Q: What does r2SCAN+D3(BJ)-ATM give for SnTiO₄ (Cmmm)?
A: The V/N is 11.2 Å3/atom.

Q: What does optPBE-vdW give for Ga2Sc3N5 (R3m)?
A: The formation energy from the elements is -1.23 eV per atom.

Task: estimate the PBEsol result for Cd5PbS4Se2 (P3m1).
Answer: effective mass of electrons 0.19 m₀

Task: estimate the r²SCAN result for Ba3Y (Cmmm).
Answer: V/N 52.7 Å3/atom

Task: estimate the r²SCAN result for Co₂RhNb (P4/mmm) (remark: without LO-TO splitting).
Answer: top zone-centre optical mode 255 cm-1

Q: What does HSE06+D3(BJ) give for TiSn₂Se₄Te₂ (C2/m)?
A: The formation energy from the elements is -0.56 eV per atom.

Q: What does PBEsol+SOC give for Ba2SrNiO4 (C2/c)?
A: The net magnetization is 0.25 μ_B/atom.

Task: estimate the WC result for BaY2Si6 (R-3m) (remark: doubtful).
Answer: N(E) within ~0.2 eV of EF 0.518 states/eV per atom